Simulation summary

non-crystalline In–Ga–Zn oxide with [In]:[Ga]:[Zn] = 2:2:1, In atom (bonded to 6 O; 3.80 Å from the defect) at interstitial H (charge -1; as H on metal; nearest metals In at 1.9 Å, In at 2.0 Å, In at 2.8 Å, In at 3.1 Å and In at 3.4 Å) by LAK on r²SCAN geometries (remark: such values missed their lab check, which had only other elements; a learned potential made the glass; usually not the lowest form at this charge) => ¹¹⁵In C_Q -177 MHz
low-density amorphous InGaZnO<sub>4</sub> (4.75 g/cm³), In atom (bonded to 5 O; 3.50 Å from the defect) at an O vacancy holding one H (charge -1; as H on metal; the missing O was bonded to 1 In and 3 Zn; nearest metals Zn at 1.7 Å, In at 2.0 Å, Zn at 2.3 Å, Zn at 3.1 Å and Zn at 3.2 Å) by r²SCAN (remark: such values missed their lab check, which had only other elements; a learned potential made the glass; it may ionize in a larger cell; metals trap two of the electrons, and in HSE06 such forms are almost never as stable as charge +1) => ¹¹⁵In C_Q 245 MHz, asymmetry parameter η of the electric field gradient tensor 0.61
non-crystalline In–Ga–Zn oxide with [In]:[Ga]:[Zn] = 5:1:3, In atom (bonded to 6 O; 3.30 Å from the defect) at an O vacancy holding one H (charge +1; as H on metal; the missing O was bonded to 3 In and 1 Zn; nearest metals Zn at 1.6 Å, In at 2.1 Å, In at 2.6 Å, Zn at 3.0 Å and In at 3.0 Å) by HSE06 on r²SCAN geometries (remark: such values missed their lab check, which had only other elements; a learned potential made the glass) => ¹¹⁵In C_Q -104 MHz
non-crystalline In–Ga–Zn oxide with [In]:[Ga]:[Zn] = 2:1:2, In atom (bonded to 6 O; 3.64 Å from the defect) at interstitial H (charge -1; as H on metal; nearest metals In at 1.8 Å, Zn at 1.8 Å, In at 3.0 Å, Zn at 3.1 Å and Zn at 3.2 Å) by LAK on r²SCAN geometries (remark: such values missed their lab check, which had only other elements; a learned potential made the glass; usually not the lowest form at this charge) => ¹¹⁵In C_Q 184 MHz
amorphous In-Ga-Zn oxide (In:Ga:Zn = 4:1:1), In atom (bonded to 6 O at 2.06 to 2.42 Å), defect-free, quenched sample 3 by LAK on r²SCAN geometries (remark: such values missed their lab check, which had only other elements; a learned potential made the glass) => ¹¹⁵In C_Q 315 MHz
non-crystalline In–Ga–Zn oxide with [In]:[Ga]:[Zn] = 1:1:4, In atom (bonded to 6 O; 3.32 Å from the defect) at interstitial H (charge -1; as H on metal; nearest metals Ga at 1.5 Å, In at 2.3 Å, Zn at 2.5 Å, Zn at 2.5 Å and Zn at 3.1 Å) by r²SCAN (remark: such values missed their lab check, which had only other elements; a learned potential made the glass; usually not the lowest form at this charge; includes a lasting rearrangement of the glass) => ¹¹⁵In C_Q 185 MHz, asymmetry parameter η of the electric field gradient tensor 0.80
non-crystalline In–Ga–Zn oxide with [In]:[Ga]:[Zn] = 3:2:1, In atom (bonded to 5 O at 2.04 to 2.23 Å), defect-free, quenched sample 2 by LAK on r²SCAN geometries (remark: such values missed their lab check, which had only other elements; a learned potential made the glass) => ¹¹⁵In C_Q -191 MHz
amorphous In-Ga-Zn oxide (In:Ga:Zn = 3:1:2), In atom (with a share of the trapped electrons; neighbours O at 2.19, 2.20 and 2.21 Å; nearest metal Zn at 2.75 Å; 1.45 Å from the defect) at an O vacancy (charge 0; the missing O was bonded to 1 In, 1 Ga and 2 Zn; nearest metals In at 1.4 Å, Zn at 1.8 Å, Zn at 2.6 Å, Ga at 3.0 Å and Ga at 3.6 Å) by HSE06 on r²SCAN geometries (remark: such values missed their lab check, which had only other elements; a learned potential made the glass) => ¹¹⁵In C_Q -295 MHz, asymmetry parameter η of the electric field gradient tensor 0.53
amorphous ternary oxide containing indium and gallium in a mole ratio of 3 to 1, In atom (bonded to 6 O; 3.96 Å from the defect) at an O vacancy (charge +2; the missing O was bonded to 2 In and 1 Ga; nearest metals In at 2.1 Å, Ga at 2.4 Å, In at 2.8 Å, In at 3.1 Å and In at 3.5 Å) by HSE06 on r²SCAN geometries (remark: such values missed their lab check, which had only other elements; a learned potential made the glass; includes a lasting rearrangement of the glass) => ¹¹⁵In C_Q -158 MHz
amorphous In-Ga-Zn oxide (In:Ga:Zn = 1:3:6), In atom (bonded to 4 O; 3.65 Å from the defect) at an O vacancy holding one H (charge -1; as H on metal; the missing O was bonded to 2 Ga and 2 Zn; nearest metals Ga at 1.3 Å, Zn at 1.8 Å, Zn at 2.0 Å, Zn at 3.1 Å and Ga at 3.6 Å) by HSE06 on r²SCAN geometries (remark: such values missed their lab check, which had only other elements; a learned potential made the glass; metals trap two of the electrons, and in HSE06 such forms are almost never as stable as charge +1; includes a lasting rearrangement of the glass) => ¹¹⁵In C_Q -242 MHz
amorphous ternary oxide containing indium and zinc in a mole ratio of 2 to 1, In atom (bonded to 6 O; 2.26 Å from the defect) at an O vacancy (charge +2; the missing O was bonded to 3 In and 1 Zn; nearest metals Zn at 1.9 Å, In at 2.3 Å, In at 2.6 Å, In at 2.7 Å and In at 3.2 Å) by LAK on r²SCAN geometries (remark: such values missed their lab check, which had only other elements; a learned potential made the glass) => ¹¹⁵In C_Q 250 MHz
non-crystalline In–Ga–Zn oxide with [In]:[Ga]:[Zn] = 5:1:6, In atom (neighbours O at 2.14, 2.18, 2.20, 2.22 and 2.47 Å; H at 1.86 Å; nearest metal Zn at 2.96 Å; 1.86 Å from the defect) at interstitial H (charge -1; as H on metal; nearest metals In at 1.9 Å, Zn at 1.9 Å, Zn at 2.4 Å, In at 2.5 Å and Ga at 3.2 Å) by r²SCAN (remark: such values missed their lab check, which had only other elements; a learned potential made the glass; usually not the lowest form at this charge) => ¹¹⁵In C_Q 239 MHz, asymmetry parameter η of the electric field gradient tensor 0.76